Calculated properties

[r²SCAN] Sc3Ga5 [Cmcm]: nearest neighbours (Ga–Ga) = 2.61 Å, nearest neighbours (Sc–Ga) = 2.72 Å
[r²SCAN] ordered Hf1.5Ti1.5Al [Pmmm, #47]: nearest neighbours (Hf–Ti) = 2.93 Å, nearest neighbours (Ti–Al) = 2.93 Å, nearest neighbours (Ti–Ti) = 2.93 Å, nearest neighbours (Hf–Hf) = 2.98 Å
[r²SCAN] Ag2S [P4/nmm]: nearest neighbours (Ag–S) = 2.44 Å
[r²SCAN+rVV10] GaBe2KCl6 [C2/c, #15]: nearest neighbours (Be–Cl) = 1.95 Å, nearest neighbours (Ga–Cl) = 2.97 Å, nearest neighbours (K–Cl) = 3.23 Å